cubic CrCu6O8Cl (space group No. 225); r2SCAN+U (remark: without scattering by electrons or spins; metallic, and in good metals electrons carry most of the heat; the lattice part leaves out scattering by electrons, so may be too high); κL along a at room temperature (BTE, r2SCAN+U) 9.03 W/m-K; κ_lat,b (300 K, BTE, r²SCAN+U) 9.03 W/m-K; r²SCAN+U Boltzmann transport lattice thermal conductivity κ_lat along [001] at room temperature 9.03 W/m-K; largest eigenvalue of κ_lat (r2SCAN+U, phonon BTE, T = 300 K) 9.03 W/m-K; orientation-averaged κph at room temperature with all elements monoisotopic (Boltzmann transport, r2SCAN with a Hubbard U correction) 9.46 W/m-K
Li4Ni3Ti5O16 (space group P2/m); r2SCAN+U; bulk modulus B0 131 GPa